V_O near the a-SiO2/a-InGaZnO4 interface, distance to interface 1 = 0.8 Å, in a-InGaZnO4, neighbors 1 × Ga, 1 × In, 1 × Si, E_F − E_VBM(a-InGaZnO4) = 0, μ from the O2 molecule
functional: HISS
remark: one site in one model; a lower structure may be missing; not checked against measurements
ΔH_f (q = +2): -2.42 eV